Computed values

r²SCAN+rVV10 predicts that copper on the platinum site in Ru5Pt4 (I4/mmm, tetragonal) (1 in 12) has an electronic density of states near the Fermi level (within about 0.4 eV) of 0.954 states/eV per atom.
r2SCAN predicts that platinum on the nickel site (site 3 of 3) in PdNi5 (P-3m1, trigonal) (20% Pt) has an electronic density of states near the Fermi level (within about 0.4 eV) of 1.028 states/eV per atom, a spin polarization around the Fermi energy of -65.46 %, a net μ_spin per cell of 3.551 μ_B and a largest on-site spin moment of 0.896 μ_B.
r2SCAN predicts that a neutral silicon-site vacancy in Hf3C2Si (P63/mmc, hexagonal) (36-atom cell) has an electronic density of states near the Fermi level (within about 0.4 eV) of 0.263 states/eV per atom.
r2SCAN predicts that yttrium on the platinum site in A15 Ti3Pt (1 in 8) has an electronic density of states near the Fermi level (within about 0.4 eV) of 1.115 states/eV per atom.
SCAN+rVV10 predicts that Ta4AlC3 MAX phase has an electronic density of states near the Fermi level (within about 0.4 eV) of 0.309 states/eV per atom.
vdW-DF-cx predicts that lead on the silicon site in Pd4SiP (Fddd, orthorhombic) (1 in 4) has an electronic density of states near the Fermi level (within about 0.4 eV) of 0.502 states/eV per atom.
HSE06 predicts that a neutral zinc-site vacancy (4-fold site) in Sr2PtZn3Ga4 (P-4m2, tetragonal) (30-atom cell) has an electronic density of states near the Fermi level (within about 0.4 eV) of 0.375 states/eV per atom.
r²SCAN+SOC predicts that germanium on the silicon site in NbNi9Si2 (P4/mmm, tetragonal) (1 in 8) has an electronic density of states near the Fermi level (within about 0.4 eV) of 0.504 states/eV per atom.